First-principles data

Calculations on monoclinic Br8 In1 Li2 Pa1 (P2/m, monoclinic) with r2SCAN+rVV10 yield a m$_h$* at 2° from [10−1] of 0.34 mₑ, a hole effective mass along [010] of 2.3 mₑ and a m$_h$* at 4° from [101] of 23 mₑ.
With r²SCAN, we obtain for monoclinic Ge1 Li2 O3 (C2/m, monoclinic) a m$_h$* at 4° from [101] of 1.3 mₑ, a hole effective mass along [010] of 3.1 mₑ and a m$_h$* at 6° from [10−1] of 3.8 mₑ.
Calculations on orthorhombic Eu1 O3 Se1 (Pnma, orthorhombic) with r²SCAN yield a hole effective mass along [010] of 18 mₑ.
Calculations on trigonal Ca1 Mg1 O8 S2 (P-3m1, trigonal) with r²SCAN yield a valence-band hole effective mass within the ab plane of 1.9 mₑ and a hole eff. mass (c direction) of 38 mₑ.
With r2SCAN+rVV10, we obtain for monoclinic Dy1 Se4 U1 (C2/m, monoclinic) a hole band mass in a direction inclined at 5° to [001] of 0.55 mₑ, a hole effective mass along [010] of 1.8 mₑ and a valence-band hole effective mass at an angle of 5° to the reciprocal axis a* of 2.8 mₑ.
Calculations on trigonal Ba1 O6 Te1 Ti1 (P312, trigonal) with r²SCAN yield a valence-band hole effective mass within the ab plane of 5.0 mₑ and a hole eff. mass (c direction) of 1.9 mₑ.
With r2SCAN+rVV10, we obtain for orthorhombic Ag3 As1 Se4 (Pmn2$_1$, orthorhombic) a hole effective mass along the a axis of 0.51 mₑ, a hole eff. mass (c direction) of 1.9 mₑ and a hole effective mass along [010] of 4.3 mₑ.
With r2SCAN+U, we obtain for trigonal Fr1 Mo1 O8 S2 (P-3, trigonal) a valence-band hole effective mass within the ab plane of 11 mₑ.